Computed values

We ran DFT (LDA) on the (100) surface of Pb4SnS5 (space group I4/m) (9.3 Å film) (remark: doubtful: it includes the strain energy of another functional's geometry) and found that its surface formation energy is 0.43 J m-2. When the (112̄0) surface plane of Ti₂In₂N (space group R3̄m, #166) (6.2 Å film) is calculated with SevenNet-0 (machine-learned potential), the surface formation energy is 1.08 J m-2. We ran DFT (LDA) on the (101) surface of Ca3Ag2Zn (space group P4/mmm) (13.8 Å film) (remark: doubtful: it includes the strain energy of another functional's geometry) and found that its surface formation energy is 1.14 J m-2. When the (100) surface plane of TaRuO₄ (space group I4₁md, #109) (10.2 Å film) is calculated with DFT-PBEsol (remark: doubtful), the surface formation energy is 1.31 J m-2.